Crystal	Space group	Method	Calculated band gap [eV]	measured
LiInTeS	I2<sub>1</sub>2<sub>1</sub>2<sub>1</sub>	r2SCAN+rVV10	2.03	-
Ta2C	R-3m	r2SCAN	0.00	Ta2C (hexagonal L'3 type, P63/mmc): band gap = 0 eV (a metal, no gap)
Li3Mn3Ti2O10	P-1	r2SCAN+U	1.46	-
RaSr<sub>3</sub>Ti<sub>4</sub>O<sub>12</sub>	P4/mmm	HSE06	3.27	-
beta-Bi<sub>2</sub>Ti<sub>4</sub>O<sub>11</sub>	-	G0W0 with spin-orbit coupling	3.79	Bi2Ti4O11 (monoclinic, C2/c): optical gap = 3.24 eV (powder, UV-Vis diffuse reflectance)
Na<sub>2</sub>SiP<sub>2</sub>	Ibam	r2SCAN	1.16	-
TaVO<sub>5</sub>	Pnma	HSE06	3.65	-
RbSn<sub>3</sub>As<sub>3</sub>	Pnma	HSEsol	1.09	-
AgAu(CN)<sub>4</sub>	P2/c	HSE06	4.07	-
GeAs4Te8	F-43m	HSE06	0.25	-
Bi<sub>3</sub>AlO<sub>6</sub>	Cmc2<sub>1</sub>	HSE06	3.57	-
CoIn<sub>2</sub>	Fddd	r2SCAN+rVV10	0.00	-
CaBi<sub>2</sub>Te<sub>4</sub>	R-3m	HSE06	1.08	-
Li<sub>7</sub>Mg<sub>5</sub>	C2/m	r2SCAN+rVV10	0.00	-
CaGa<sub>2</sub>O<sub>4</sub>	Pna2<sub>1</sub>	HSE06	4.87	-
inverse spinel MgIn<sub>2</sub>O<sub>4</sub>	Imma	HSE06	3.01	-
La3Ni3Sb4	I-43d	r2SCAN	0.00	-
Lu<sub>2</sub>Mo<sub>3</sub>O<sub>12</sub>	C2/c	HSE06	4.54	-
α-Zn3(PO4)2	C2/c	HSE06	5.52	-
Na6ZnO4	P63mc	HSE06	3.22	-
Li<sub>32</sub>Ta<sub>31</sub>VO<sub>64</sub>	P-6m2	HSE06	2.34	-
Cu2CdSiTe3S	Cm	HSE06	1.31	-
CaTeO4	P2/c	r2SCAN	2.73	-
Na<sub>6</sub>CoF<sub>8</sub>	Fm-3m	HSE06	5.15	-